First-principles data

r²SCAN-D4/SMD//B3LYP-D4 run on HF-mediated Ti–O bond scission in the TiO2 model cluster Ti(OH)2F-OTi(OH)3 in water, 1 M etchant, 3 more waters treated explicitly, bond from the metal to the incoming group forms first (remark: this method missed its lab check; the metal has fewer neighbors than in many solids, so may react far more easily than its film; the metal may hold too few waters; ωB97M-V's barriers on metals are below measured ones; forms with a further bridge, which can be much lower, were left out) finished: Gibbs energy barrier at 25 °C (largest rise from the reactants or any minimum reached first) = 48.7 kJ/mol, log10 of the Eyring rate per bond in s⁻¹ (25 °C, 1 mol/L of etchant) = 4.3
ωB97M-V/SMD//B3LYP-D4 with no outer waters run on [BiCl4(H2O)2]- (solvent: water), geometry: octahedral, multiplicity: 1 finished: lowest Wiberg bond order from Bi to Cl = 0.45, highest Wiberg bond order from Bi to Cl = 0.59, Wiberg bond order from Bi to water = 0.15